DFT results

Compound; Case; Method; Remark; Bader charge of Zr (ground state) [e]; Bader charge of Zr (with the core hole, counting its charge) [e]
hydroxylated (-111) surface of monoclinic ZrO2 with 4.5 bridging OH groups per nm²; "surface Zr atom (bonded to 6 O; 1.8 Å below the adsorbate-free surface's top heavy atom) beside reacted XeF2 (split into Xe (with no bond to the surface) and 2 × F (on Zr)), at a coverage of 0.75/nm²"; r2SCAN on r2SCAN+rVV10 geometries; other products may be lower; 2.65; 2.70